{"compound": "Mg3V2O8", "space_group": "No. 166", "method": "GGA-PBEsol", "volume [Å³ per atom]": 11}
{"compound": "Ba3FeTaNbO9", "space_group": "No. 156", "method": "GGA-PBEsol", "volume [Å³ per atom]": 13}